Simulation summary

CdZnTe2 in R3m by GLLB-SC => direction-averaged hole mass m_h (harmonic mean) 0.193 mₑ